Simulation summary

| Compound | Symmetry | Case | experiment | Theory | Result |
|---|---|---|---|---|---|
| BiLiTe2O8 | C2/c | - | - | r²SCAN | rigidity modulus 65 GPa; Young's modulus 156 GPa |
| half-Heusler InLiSi | - | - | - | r²SCAN+rVV10 | density 4.15 g/cc; energy above the convex hull of competing phases 38 meV/atom; cohesion energy 3.23 eV per atom |
| Ta2V3Ge | R-3m | - | - | r²SCAN | total magnetic moment per atom 0.00 μ_B/atom |
| Ta2Al2La3Sr2LiO15 | R-3c | - | - | r²SCAN with the gap of HSE06, with independent particles | largest principal refractive index in the long-wavelength limit 2.03; Wemple–DiDomenico oscillator energy 10.0 eV |
| TiTa2 | P-3m1 | - | - | r²SCAN+rVV10 | total magnetic moment per atom 0.00 μ_B/atom |
| BaC3F | P-3m1 | - | - | r²SCAN | minimum plasma energy over polarizations 1.16 eV; E_p,mid/E_p,max of the three principal plasma energies 1; solar absorptance of a flat surface 45 %; visible light transmittance of a film 200 nm thick 1 %; quasi-static Q_LSPR (−ε_1/ε_2) at 555 nm 1.71; optical reflectivity at a wavelength of 555 nm 53 % |
| Co2Al9 | P21/c | - | - | r²SCAN | total magnetic moment per atom 0.00 μ_B/atom |
| Y5HfN6 | C2/m | - | - | r²SCAN | electrical resistivity at 300 K 18.5 μΩ-cm |
| Rb2Si2O5 | P-43m | temperature: 300 | - | HSE | lattice thermal conductivity (LTC) along the highest-LTC direction, HSE06-BTE, 300 K 1.12 W/(m K); average isotopically pure lattice thermal conductivity at room temperature (BTE, HSE06) 1.14 W/(m K); relative contribution of four-phonon processes to the scattering of heat-carrying modes at room temperature, from the Boltzmann transport equation with HSE06 13.7 %; thermal-conductivity-weighted median phonon mean free path at room temperature from HSE06 BTE calculations 15.6 nm; κ_lat (a axis, 300 K, HSE06 BTE) 1.12 W/(m K); lattice contribution to the thermal conductivity along b at room temperature (Boltzmann transport, HSE06 hybrid functional) 1.12 W/(m K) |
| BiSbO2S | Cmc2_1 | - | - | r²SCAN | enthalpy of formation -1.03 eV per atom |
| La4BaSi3O13 | P2_1/m | - | - | r²SCAN | enthalpy of formation -3.54 eV per atom |
| CoLaBN | P4/nmm | spin-orbit: if heavy | - | linear response in r²SCAN | electron-phonon coupling parameter λ_el-ph 0.24 |
| post-perovskite SnCaO3 | - | temperature: 300 | SnCaO3 (Pnma): thermal conductivity 0.0333 W/(cm K) (ceramic, 338.6 K, sample density 5.08 g/cm3, water absorption 0.57%, longitudinal heat flow) | r²SCAN | c-axis lattice thermal conductivity at room temperature from the Boltzmann transport equation with r2SCAN 11.38 W/(m K); lattice heat conductivity over linear thermal expansivity (λ_lat/α) at room temperature with the r2SCAN functional 1.40 MW/m |
| OsW2Te4 | P-1 | - | - | r²SCAN+rVV10 | enthalpy of formation -0.13 eV per atom |
| Al4Ag6SrGe2O12 | C2/m | - | - | r²SCAN | CIE a* 43 |
| Mg4GeSiO8 | F-43m | temperature: 300 | - | Boltzmann equation in PET-MAD, on a structure that the potential relaxed and DFT didn't | orientationally averaged κ_ph at room temperature from the BTE with MLIP force constants 22.07 W/(m K); κ_L along the highest-κ_L direction (BTE, MLIP, 300 K) 22.07 W/(m K); lattice thermal conductivity along the least conductive direction at room temperature (BTE, machine-learned potential) 22.07 W/(m K); κ_L anisotropy (max/min) at room temperature from the phonon BTE with an ML potential 1.00; average lattice thermal conductivity without isotope scattering at room temperature from the Boltzmann transport equation with a machine-learned interatomic potential 22.78 W/(m K); average phonon broadening relative to mode frequency at room temperature from the BTE with a machine-learning force field 0.89 % |
| Nb3TiO6 | R-3 | - | - | r²SCAN | total magnetic moment per atom 0.00 μ_B/atom |
| Ag8Ba3 | P-6m2 | - | - | r²SCAN | density 6.88 g/cc; energy above the convex hull of competing phases 23 meV/atom; cohesion energy 2.86 eV per atom; DOS(E_F) 0.43 per eV per atom |
| Mo2RuAl4B2 | Pmmn | spin-orbit: if heavy | - | r²SCAN | phonon-limited resistivity along the most conductive direction at room temperature 18.19 μΩ-cm; electrical resistivity anisotropy ratio (max/min) 46.92; phonon-limited resistivity at 77 K from the Ziman formula (r2SCAN, including any spin-orbit correction) 3.06 μΩ-cm; temperature coefficient of the phonon-limited resistivity at room temperature (r2SCAN, with any spin-orbit correction) 0.432 % per K; r2SCAN Drude scattering time τ of electrons at room temperature, including any SOC correction 28.2 fs; Drude plasma frequency from r2SCAN, SOC-corrected where applicable 2.24 eV |
| Na2CaNb4O8 | Cmce | - | - | HSE | calculated minimum direct energy gap 2.26 eV; density 5.60 g/cc; energy above the convex hull of competing phases 29 meV/atom |
| BeZnO2 | I-42d | - | - | r²SCAN, quasi-harmonic to first order | r2SCAN-calculated average linear thermal expansivity at room temperature 5.4 10⁻⁶/K; r2SCAN average linear TEC in the range 300–1000 K 7.8 10⁻⁶/K; r2SCAN Grüneisen parameter γ at room temperature 0.93; α_V B_T (300 K, r²SCAN) 2.82 MPa/K |
| Hg3Rb2Se2S2 | Pbcn | - | - | r²SCAN | enthalpy of formation -0.71 eV per atom |
| NaHf4S7 | R3m | - | - | r²SCAN+rVV10 | bulk elastic modulus 49 GPa |
| CuC2N3 | Cmcm | - | - | HSE | calculated band gap 3.40 eV |
| (14-50)-oriented UBi6O12 surface | R-3 | - | - | r²SCAN | surface energy σ 0.29 J/m² |
| AlLiSi3As4 | Pmc2_1 | - | - | r²SCAN+rVV10 | enthalpy of formation -0.28 eV per atom |
| Ta4Pb3O13 | R3m | - | - | r²SCAN | total magnetic moment per atom 0.00 μ_B/atom |
| Bi2GeO5 | Cmc21 | - | - | r²SCAN | density 8.09 g/cc; energy above the convex hull of competing phases 8 meV/atom; cohesion energy 4.36 eV per atom |
| Ge5S18 | P2 | - | - | r²SCAN, of the electrons alone, at long wavelengths | n_max − n_min 0.318; index of refraction (n) 2.135 |
| Ta2Zr3Si3O | P6_3/mcm | - | - | r²SCAN | total magnetic moment per atom 0.00 μ_B/atom |
| ZnMgSi2P4 | Pc | - | - | an optimally tuned hybrid with spin-orbit coupling | calculated band gap 2.53 eV |
| Al2CuS4 | Fd-3m | - | - | r²SCAN | density 3.36 g/cc; energy above the convex hull of competing phases 47 meV/atom; cohesion energy 4.23 eV per atom; DOS(E_F) 0.53 per eV per atom |